DFT results

r2SCAN+rVV10 gives orthorhombic Pa2NaCl11 (Ibam) a theoretical least direct gap with spin-orbit coupling of 2.52 eV.

r2SCAN+rVV10 gives rhombohedral Mg3SrI8 (R-3m) a theoretical least direct gap with spin-orbit coupling of 3.40 eV.

r2SCAN gives rhombohedral HfMgLa2O6 (R-3) a theoretical least direct gap with spin-orbit coupling of 4.96 eV.

r2SCAN predicts that Ra2AuInO4 (P4/mmm) has a theoretical least direct gap with spin-orbit coupling of 1.83 eV.

r2SCAN+rVV10 gives trigonal PbTlRbBr6 (P312) a theoretical least direct gap with spin-orbit coupling of 1.81 eV.

r2SCAN+rVV10 predicts that monoclinic TiAcKS4 (P2_1/m) has a theoretical least direct gap with spin-orbit coupling of 2.52 eV.

r2SCAN+rVV10 predicts that rhombohedral Sr6N2Te3 (R-3c) has a theoretical least direct gap with spin-orbit coupling of 2.05 eV.

r2SCAN gives triclinic CsSbBrF3 (P-1) a theoretical least direct gap with spin-orbit coupling of 4.35 eV.

r2SCAN predicts that monoclinic PbLiKO3 (P2_1/m) has a theoretical least direct gap with spin-orbit coupling of 1.88 eV.

r2SCAN+rVV10 predicts that monoclinic ScY2Li3Te6 (C2/m) has a theoretical least direct gap with spin-orbit coupling of 1.59 eV.

r2SCAN+rVV10 gives Ba2GeBi2 (P21/c) a theoretical least direct gap with spin-orbit coupling of 0.31 eV.

r2SCAN gives trigonal ZrAgTlF6 (P312) a theoretical least direct gap with spin-orbit coupling of 3.78 eV.